Calculated properties

When the 180° domain wall on (110) in polar orthorhombic (Pca21) Zr0.75Hf0.25O2 (with the tetragonal pattern kept and the polar layers shifted by half a cell, cations ordered with one Hf in each 12-atom cell) is calculated with r2SCAN+rVV10 (remark: not checked against measurements), the change in polarization across the wall, with oxygen staying in its cation tetrahedron is 107.8 μC cm⁻² and the excess length normal to the domain wall is 7 pm.